Ge4MgSSe4 (R3m) by MACE-MPA-0 (machine-learned potential) -> Voigt–Reuss–Hill shear modulus 14.14 GPa, Young's modulus (Voigt–Reuss–Hill average) 36.55 GPa, C11 76.71 GPa, C12 31.94 GPa, C13 16.81 GPa, C33 26.01 GPa
TaAlW6 (P4/mmm) by DFT-PBEsol -> Voigt–Reuss–Hill shear modulus 102.8 GPa, Young's modulus (Voigt–Reuss–Hill average) 273.9 GPa, C11 424.2 GPa, C12 180.8 GPa, C13 216.3 GPa, C33 385.6 GPa
trigonal RbMgBiCl₆ (P312, #149) by PET-OMAD-S (machine-learned potential) -> Voigt–Reuss–Hill shear modulus 5.77 GPa, Young's modulus (Voigt–Reuss–Hill average) 15.33 GPa, C11 30.54 GPa, C12 17.27 GPa, C13 10.46 GPa, C33 13.42 GPa
tetragonal BaMnSn (P4/nmm, #129) by PET-OMat-S (machine-learned potential) -> Voigt–Reuss–Hill shear modulus 14.98 GPa, Young's modulus (Voigt–Reuss–Hill average) 38.56 GPa, highest Γ-point phonon frequency of the simulation cell 156.4 cm^-1, Poisson's ratio (Voigt–Reuss–Hill average) 0.287, aggregate compressional wave velocity VP 3.038 km/s, transverse acoustic velocity vT in polycrystalline form 1.660 km/s
InGaMo2O8 (P-3m1) by PET-MAD-S 1.6 (machine-learned potential) -> Voigt–Reuss–Hill shear modulus 23.14 GPa, Young's modulus (Voigt–Reuss–Hill average) 58.14 GPa, C11 113.5 GPa, C12 52.76 GPa, C13 16.92 GPa, C33 35.02 GPa
orthorhombic Ta₄Nb₂Mo (Cmmm, #65) by PET-OMat-S (machine-learned potential) -> Voigt–Reuss–Hill shear modulus 68.22 GPa, Young's modulus (Voigt–Reuss–Hill average) 183.7 GPa, highest Γ-point phonon frequency of the simulation cell 345.9 cm^-1, alloy formation enthalpy from the P6/mmm parent compounds Ta₄Nb₃ and Ta₄Mo₃ -16.34 meV atom⁻¹, Poisson's ratio (Voigt–Reuss–Hill average) 0.346, aggregate compressional wave velocity VP 4.728 km/s
MgLaY (I4mm) by PET-OMat-S (machine-learned potential) -> Voigt–Reuss–Hill shear modulus 18.89 GPa, Young's modulus (Voigt–Reuss–Hill average) 47.47 GPa, highest Γ-point phonon frequency of the simulation cell 205.8 cm^-1, alloy formation enthalpy from the P4/mmm parent compounds MgLa₂ and MgY₂ 5.143 meV atom⁻¹, Poisson's ratio (Voigt–Reuss–Hill average) 0.257, aggregate compressional wave velocity VP 3.591 km/s
orthorhombic ScAl₂GaN₄ (Pmm2, #25) by PET-MAD-S 1.6 (machine-learned potential) -> Voigt–Reuss–Hill shear modulus 92.37 GPa, Young's modulus (Voigt–Reuss–Hill average) 237.3 GPa, Poisson's ratio (Voigt–Reuss–Hill average) 0.284, aggregate compressional wave velocity VP 8.735 km/s, transverse acoustic velocity vT in polycrystalline form 4.795 km/s, Debye temperature from elastic constants 702.9 K
triclinic PCl₃ (phosphorus trichloride) (P-1, #2) by rVV10 -> Voigt–Reuss–Hill shear modulus 3.01 GPa, Young's modulus (Voigt–Reuss–Hill average) 8.00 GPa, Poisson's ratio (Voigt–Reuss–Hill average) 0.331
tetragonal BeMgSn₂As₄ (I-42m, #121) by rVV10 -> Voigt–Reuss–Hill shear modulus 28.11 GPa, Young's modulus (Voigt–Reuss–Hill average) 71.61 GPa, C11 82.69 GPa, C12 39.22 GPa, C13 40.74 GPa, C33 69.84 GPa
rhombohedral SrPdPt₃Ag (R3m, #160) by PET-OMAD-S (machine-learned potential) -> Voigt–Reuss–Hill shear modulus 58.45 GPa, Young's modulus (Voigt–Reuss–Hill average) 154.3 GPa, highest Γ-point phonon frequency of the simulation cell 250.5 cm^-1, alloy formation enthalpy from the F-43m parent compounds SrPd₄Ag and SrPt₄Ag -3.505 meV atom⁻¹, Poisson's ratio (Voigt–Reuss–Hill average) 0.320, aggregate compressional wave velocity VP 4.019 km/s
In2Ga2TeSe5 (Cm) by PET-OMat-S+D3(BJ) (machine-learned potential) -> Voigt–Reuss–Hill shear modulus 12.40 GPa, Young's modulus (Voigt–Reuss–Hill average) 32.77 GPa, highest Γ-point phonon frequency of the simulation cell 265.1 cm^-1, alloy formation enthalpy from the Cmc21 parent compounds InGaSe₃ and InGaTe₃ 1.482 meV atom⁻¹, Poisson's ratio (Voigt–Reuss–Hill average) 0.321
tetragonal Fe₄Pd₆ZnAg (I4/mmm, #139) by SevenNet-0 (machine-learned potential) -> Voigt–Reuss–Hill shear modulus 37.57 GPa, Young's modulus (Voigt–Reuss–Hill average) 104.8 GPa, highest Γ-point phonon frequency of the simulation cell 255.6 cm^-1, alloy formation enthalpy from the P4/mmm parent compounds Fe₂Pd₃Zn and Fe₂Pd₃Ag 2.707 meV atom⁻¹, Poisson's ratio (Voigt–Reuss–Hill average) 0.394, aggregate compressional wave velocity VP 4.670 km/s
rhombohedral K₃RbCdAs₂ (R3m, #160) by SevenNet-0 (machine-learned potential) -> Voigt–Reuss–Hill shear modulus 6.16 GPa, Young's modulus (Voigt–Reuss–Hill average) 15.83 GPa, C11 21.44 GPa, C12 8.07 GPa, C13 7.37 GPa, C33 22.31 GPa
tetragonal V₅Cr (P4/mmm, #123) by PET-OMat-S (machine-learned potential) (remark: doubtful: the cell is unstable against strain in DFT) -> Voigt–Reuss–Hill shear modulus 14.05 GPa, Young's modulus (Voigt–Reuss–Hill average) 41.08 GPa, C11 269.1 GPa, C12 135.1 GPa, C13 133.3 GPa, C33 261.3 GPa
monoclinic Ge₅Si (P2₁, #4) by GFN1-xTB (tight binding) -> Voigt–Reuss–Hill shear modulus 38.19 GPa, Young's modulus (Voigt–Reuss–Hill average) 94.28 GPa, Poisson's ratio (Voigt–Reuss–Hill average) 0.234, Vickers hardness (empirical model) 5.767 GPa, aggregate compressional wave velocity VP 4.726 km/s, transverse acoustic velocity vT in polycrystalline form 2.784 km/s
ScYTa2O8 (P2) by DFT-PBEsol -> Voigt–Reuss–Hill shear modulus 48.41 GPa, Young's modulus (Voigt–Reuss–Hill average) 129.5 GPa, Poisson's ratio (Voigt–Reuss–Hill average) 0.338, aggregate compressional wave velocity VP 5.248 km/s, transverse acoustic velocity vT in polycrystalline form 2.598 km/s
CsBeAs (P-6m2) by PET-MAD-S 1.6 (machine-learned potential) -> Voigt–Reuss–Hill shear modulus 29.43 GPa, Young's modulus (Voigt–Reuss–Hill average) 70.30 GPa, total energy with respect to the C2/m structure 93.48 meV atom⁻¹, Poisson's ratio (Voigt–Reuss–Hill average) 0.194, aggregate compressional wave velocity VP 4.110 km/s, transverse acoustic velocity vT in polycrystalline form 2.532 km/s
monoclinic Be₄Si₃CN₈ (C2, #5) by PET-MAD-S 1.6 (machine-learned potential) -> Voigt–Reuss–Hill shear modulus 169.9 GPa, Young's modulus (Voigt–Reuss–Hill average) 412.9 GPa, highest Γ-point phonon frequency of the simulation cell 1067 cm^-1, Poisson's ratio (Voigt–Reuss–Hill average) 0.215, aggregate compressional wave velocity VP 12.19 km/s, transverse acoustic velocity vT in polycrystalline form 7.348 km/s
tetragonal Sc₃Ni₂Zn (P4/mmm, #123) by DFT-r2SCAN -> Voigt–Reuss–Hill shear modulus 48.35 GPa, Young's modulus (Voigt–Reuss–Hill average) 125.5 GPa, C11 165.4 GPa, C12 81.19 GPa, C13 69.68 GPa, C33 159.5 GPa
triclinic Cd₂SnPbPAs₃ (P1, #1) by DFT-HSE06 -> Voigt–Reuss–Hill shear modulus 25.96 GPa, Young's modulus (Voigt–Reuss–Hill average) 67.09 GPa, Poisson's ratio (Voigt–Reuss–Hill average) 0.292, aggregate compressional wave velocity VP 3.871 km/s, transverse acoustic velocity vT in polycrystalline form 2.098 km/s, Debye temperature from elastic constants 228.5 K
CaLaCu4 (Imm2) by PET-OMat-S (machine-learned potential) -> Voigt–Reuss–Hill shear modulus 19.89 GPa, Young's modulus (Voigt–Reuss–Hill average) 53.56 GPa, Poisson's ratio (Voigt–Reuss–Hill average) 0.346, aggregate compressional wave velocity VP 3.700 km/s, transverse acoustic velocity vT in polycrystalline form 1.793 km/s, Debye temperature from elastic constants 223.4 K
rhombohedral KNaLiP (R3m, #160) by MACE-MPA-0 (machine-learned potential) -> Voigt–Reuss–Hill shear modulus 11.85 GPa, Young's modulus (Voigt–Reuss–Hill average) 29.69 GPa, C11 59.23 GPa, C12 18.84 GPa, C13 10.47 GPa, C33 17.57 GPa
monoclinic HfSn₃S₈ (P2, #3) by PET-OMAD-S (machine-learned potential) -> Voigt–Reuss–Hill shear modulus 26.34 GPa, Young's modulus (Voigt–Reuss–Hill average) 70.68 GPa, highest Γ-point phonon frequency of the simulation cell 350.9 cm^-1, alloy formation enthalpy from the Pbcn parent compounds SnS₂ and HfS₂ 5.523 meV atom⁻¹, Poisson's ratio (Voigt–Reuss–Hill average) 0.342, aggregate compressional wave velocity VP 4.677 km/s